Computed values

r2SCAN gives Pb2TmSbO6 [R-3] an elastic constant (C11) of 205 GPa, an elastic constant (C12) of 102 GPa, an elastic constant (C13) of 93.8 GPa, an elastic constant (C33) of 229 GPa, an elastic constant (C44) of 69.7 GPa and an elastic constant (C14) of -6.8 GPa. r2SCAN gives V$_2$RhC [#166] an elastic constant (C11) of 458 GPa, an elastic constant (C12) of 153 GPa, an elastic constant (C13) of 150 GPa, an elastic constant (C33) of 486 GPa, an elastic constant (C44) of 81.8 GPa and an elastic constant (C14) of 42.4 GPa. r²SCAN+rVV10 predicts that C$_{12}$H$_8$N$_4$NiO$_2$ [#14] has an elastic constant (C11) of 82.5 GPa, an elastic constant (C12) of 26.2 GPa, an elastic constant (C13) of 34.0 GPa, an elastic constant (C22) of 46.8 GPa, an elastic constant (C23) of 40.4 GPa and an elastic constant (C33) of 53.7 GPa. r2SCAN gives MnPt$_2$ [#141] an elastic constant (C11) of 292 GPa, an elastic constant (C12) of 168 GPa, an elastic constant (C13) of 162 GPa, an elastic constant (C33) of 284 GPa, an elastic constant (C44) of 111 GPa and an elastic constant (C66) of 117 GPa. r2SCAN predicts that Ca$_2$RhCuIn [#44] has an elastic constant (C11) of 115 GPa, an elastic constant (C12) of 45.5 GPa, an elastic constant (C13) of 63.7 GPa, an elastic constant (C22) of 78.4 GPa, an elastic constant (C23) of 34.4 GPa and an elastic constant (C33) of 112 GPa. r²SCAN+rVV10 gives C13H11CuN3O5S [P1] an elastic constant (C24) of -2.7 GPa, an elastic constant (C25) of 0.6 GPa, an elastic constant (C26) of -0.1 GPa, an elastic constant (C34) of -1.7 GPa, an elastic constant (C35) of -0.8 GPa and an elastic constant (C36) of -0.1 GPa. r2SCAN gives Ca$_5$Ga$_6$ [#65] an elastic constant (C11) of 99.5 GPa, an elastic constant (C12) of 18.8 GPa, an elastic constant (C13) of 36.9 GPa, an elastic constant (C22) of 80.2 GPa, an elastic constant (C23) of 36.2 GPa and an elastic constant (C33) of 30.4 GPa. r2SCAN gives AuOF [R-3] an elastic constant (C11) of 73.7 GPa, an elastic constant (C12) of 39.7 GPa, an elastic constant (C13) of 29.3 GPa, an elastic constant (C33) of 37.8 GPa, an elastic constant (C44) of 20.6 GPa and an elastic constant (C14) of -13.8 GPa. r²SCAN+U gives BaMn$_2$V$_2$O$_8$ [#148] an elastic constant (C11) of 159 GPa, an elastic constant (C12) of 71.4 GPa, an elastic constant (C13) of 46.8 GPa, an elastic constant (C33) of 71.6 GPa, an elastic constant (C44) of 42.7 GPa and an elastic constant (C14) of -6.8 GPa. r2SCAN predicts that NaNS2O4F2 [P21/c] has an elastic constant (C46) of -0.5 GPa. r2SCAN predicts that Y2Fe2Ge2C [C2/m] has an elastic constant (C46) of 7.1 GPa. r2SCAN gives La$_6$RhIrPt$_2$ [#146] an elastic constant (C11) of 57.7 GPa, an elastic constant (C12) of 28.8 GPa, an elastic constant (C13) of 28.7 GPa, an elastic constant (C33) of 63.4 GPa, an elastic constant (C44) of 20.2 GPa and an elastic constant (C14) of -0.5 GPa. r2SCAN gives MnFeGe [#62] an elastic constant (C11) of 207 GPa, an elastic constant (C12) of 123 GPa, an elastic constant (C13) of 83.5 GPa, an elastic constant (C22) of 167 GPa, an elastic constant (C23) of 115 GPa and an elastic constant (C33) of 234 GPa. r2SCAN gives BaGa$_2$Ge$_2$O$_8$ [#14] an elastic constant (C44) of 34.7 GPa, an elastic constant (C55) of 23.2 GPa, an elastic constant (C66) of 34.0 GPa, an elastic constant (C15) of -1.4 GPa, an elastic constant (C25) of -0.8 GPa and an elastic constant (C35) of 2.1 GPa. r2SCAN predicts that Hf$_3$Rh$_2$PdGaAl$_2$ [#38] has an elastic constant (C44) of 74.1 GPa, an elastic constant (C55) of 93.3 GPa and an elastic constant (C66) of 91.9 GPa. r2SCAN gives La$_3$Ga$_8$ [#71] an elastic constant (C44) of 54.0 GPa, an elastic constant (C55) of 58.1 GPa and an elastic constant (C66) of 53.8 GPa. r2SCAN predicts that Sc7GaS5 [Cmcm] has an elastic constant (C44) of 47.4 GPa, an elastic constant (C55) of 54.0 GPa and an elastic constant (C66) of 86.3 GPa. r²SCAN+rVV10 predicts that BiSbS$_3$ [#62] has an elastic constant (C11) of 45.3 GPa, an elastic constant (C12) of 25.5 GPa, an elastic constant (C13) of 23.8 GPa, an elastic constant (C22) of 88.0 GPa, an elastic constant (C23) of 19.3 GPa and an elastic constant (C33) of 29.7 GPa. r2SCAN predicts that Pd$_4$Si [#43] has an elastic constant (C44) of 29.8 GPa, an elastic constant (C55) of 27.1 GPa and an elastic constant (C66) of 49.4 GPa. r2SCAN gives CaRuRhP$_2$ [#119] an elastic constant (C11) of 291 GPa, an elastic constant (C12) of 119 GPa, an elastic constant (C13) of 67.5 GPa, an elastic constant (C33) of 134 GPa, an elastic constant (C44) of 79.0 GPa and an elastic constant (C66) of 143 GPa. r2SCAN gives RbTeF5 [Pnma] an elastic constant (C44) of 9.1 GPa, an elastic constant (C55) of 7.7 GPa and an elastic constant (C66) of 13.6 GPa. r²SCAN+rVV10 predicts that Sr$_3$Sc$_2$Bi$_4$ [#12] has an elastic constant (C44) of 13.7 GPa, an elastic constant (C55) of 14.6 GPa, an elastic constant (C66) of 18.1 GPa, an elastic constant (C15) of 3.5 GPa, an elastic constant (C25) of 4.6 GPa and an elastic constant (C35) of -0.9 GPa. r²SCAN+rVV10 gives ZnInGaTeSe$_3$ [#1] an elastic constant (C45) of -1.0 GPa, an elastic constant (C46) of 0.6 GPa and an elastic constant (C56) of 0.5 GPa. r²SCAN+rVV10 gives SnSiO3 [R-3] an elastic constant (C11) of 270 GPa, an elastic constant (C12) of 75.7 GPa, an elastic constant (C13) of 9.2 GPa, an elastic constant (C33) of 26.3 GPa, an elastic constant (C44) of 23.8 GPa and an elastic constant (C14) of 4.9 GPa.